Formula & Symmetry & Method & Calculated direct band gap [eV] \\
\hline
tetragonal SnCd$_3$Te$_4$ & I$\bar{4}$2m & r²SCAN & 1.709 \\